First-principles data

Cu3Au-type Cu3Pd | r²SCANh | unit-cell parameter a: 3.676 Å; vs measured: a = 3.65 Å (L1_2)
hauerite (MnS2) (Pa-3, no. 205) | PBE0 | unit-cell parameter a: 6.106 Å; vs measured: a = 6.101 Å (pyrite, 301 K, X-ray diffraction)